First-principles data

At the RPBE on r2SCAN geometries level, dissolved Rh in cubic OsAl [Pm3̄m] (element-rich limits at μi = μi(pure element) or where a vacancy formation energy reaches zero, other compounds neglected) (remark: the same calculation in r2SCAN missed its lab check) shows an equilibrium activation energy of diffusion by Os vacancies, from its most stable site (Os-rich) of 3.97 eV and an equilibrium activation energy of diffusion by Os vacancies, from its most stable site (Al-rich) of 3.24 eV.